At the GLLB-SC level, ordered Ge₀.₅Si₀.₅O₂ [C2] shows a theoretical min. direct gap of 7.697 eV.
At the DFT-PBE level, ordered In₀.₅Al₀.₅P [P3m1] shows a theoretical min. direct gap of 1.463 eV. When In0.5Al0.5P (alloy, F-43m) is measured, the smallest direct gap is 2.61 eV (film, 6e+17 carriers per cm³, p-type cladding layer in laser structure, photoreflectance).
At the GW (G0W0 from PBE) level, InAl₅Sb₂As₄ [Pmm2] shows a theoretical min. direct gap of 1.273 eV.
At the DFT (r2SCAN) level, TaNbV2O10 [Pm] shows a theoretical min. direct gap of 1.607 eV.
According to DFT-PBE, ordered Ga₀.₇₅Al₀.₂₅P [Amm2] (+1% (001) biaxial strain) has a theoretical min. direct gap of 1.533 eV.
According to r2SCAN+rVV10, ordered Mg₀.₅Zn₀.₅SiN₂ [Pc] has a theoretical min. direct gap of 4.582 eV.
At the HSE06+D3(BJ) level, ordered Mg₀.₅Zn₀.₅SiO₃ [C2/c] ([100]–[010] shear strain: +2.25%) (remark: doubtful: the cell may not be fully relaxed) shows a theoretical min. direct gap of 6.171 eV.
At the HSE06@PBE level, Ga3Al3P5As [P3m1] (+1% biaxial strain in the (0001) plane) shows a theoretical min. direct gap of 2.059 eV.
According to DFT-PBE, β-Si₃N₄ (starting from the P63 structure) has a theoretical min. direct gap of 4.446 eV. As measured, Si3N4 (c (cubic), Fd-3m) has a band gap of 4.8 eV.
According to PBE0, ZrSi₂N₄ [Pm] has a theoretical min. direct gap of 4.187 eV.
According to PBE+D3(BJ), ordered W₀.₅Mo₀.₅S₁.₅Se₀.₅ [P3m1] (-4.5% (0001) biaxial strain) has a theoretical min. direct gap of 1.462 eV.
According to PBE+D3(BJ), wurtzite AlSb (-0.75% (0001) biaxial strain) has a theoretical min. direct gap of 1.147 eV. Measurements on unstrained AlSb (zincblende, F-43m) find a smallest direct gap of 2.2 eV (300 K).
According to GW (G0W0 from PBE), macedonite (PbTiO₃) has a theoretical min. direct gap of 3.791 eV.
According to PW91, YScAl2O6 [P-3m1] (+1% biaxial strain in the (10-10) plane) has a theoretical min. direct gap of 4.086 eV.
According to HSE06@PBE, HfSn2SiO8 [Pmmm] (+1% biaxial strain in the (001) plane) has a theoretical min. direct gap of 3.378 eV.
According to TASK, PbSnS₂ [Pmc2₁] has a theoretical min. direct gap of 1.998 eV.